{"formula": "Ca2In3GaTe8", "sg": "Pm", "case": "+1.2% biaxial strain in the (010) plane", "xc": "BLYP", "theoretical minimum vertical band gap [eV]": 0.916}
{"formula": "normal spinel MgAl2O4", "case": "+1.2% [111] uniaxial strain", "xc": "HSE06", "theoretical minimum vertical band gap [eV]": 7.075}
{"formula": "ordered Mg0.25Cd0.5Zn0.25O", "sg": "Imma, orthorhombic", "xc": "evGW0@r2SCAN", "theoretical minimum vertical band gap [eV]": 1.896}
{"formula": "thortveitite-type Sc2Si2O7", "xc": "DD-RSH-CAM", "theoretical minimum vertical band gap [eV]": 8.932}
{"formula": "Rb2Zn2OSe2", "sg": "C2/m, monoclinic", "case": "under uniaxial strain of +2% in the [100] direction, other dimensions fixed", "xc": "LDA", "theoretical minimum vertical band gap [eV]": 1.749}
{"formula": "rocksalt ZnO", "sg": "Fm-3m, cubic", "case": "under uniaxial strain of +1.5% in the [001] direction, other dimensions fixed", "xc": "LDA", "theoretical minimum vertical band gap [eV]": 2.547, "lab value": "unstrained ZnO (adamantine, P63mc): band gap = 3.3 eV (300 K)"}
{"formula": "Ca3STe2", "sg": "P-3m1, trigonal", "xc": "ωB97X", "theoretical minimum vertical band gap [eV]": 7.550}
{"formula": "NaSnBr3", "sg": "Cmc2_1, orthorhombic", "case": "(010) biaxial strain, ε_∥ = +1.5%, ε_⊥ = 0", "xc": "GLLB-SC", "theoretical minimum vertical band gap [eV]": 3.947}
{"formula": "ordered ZnS0.5Te0.5", "sg": "P3m1, trigonal", "case": "under uniaxial strain of +3% in the [11-20] direction, other dimensions fixed", "xc": "LDA", "remark": "doubtful: the gap is so narrow that the bands may be crossed or inverted", "theoretical minimum vertical band gap [eV]": 0.092}
{"formula": "Hf2ZrTiO8", "sg": "Cmm2", "case": "+1.2% biaxial strain in the (001) plane", "xc": "HSE06", "theoretical minimum vertical band gap [eV]": 4.307, "strain energy [meV per atom]": 4.004, "average in-plane stress (tensile positive) [GPa]": 4.364}
{"formula": "MgTiIrGa", "sg": "F-43m, cubic", "case": "+2% [111] uniaxial strain", "xc": "DD-r2SCANH", "theoretical minimum vertical band gap [eV]": 1.544}
{"formula": "BaIn2S2Se2", "sg": "Cccm, orthorhombic", "xc": "r2SCAN0", "theoretical minimum vertical band gap [eV]": 3.996}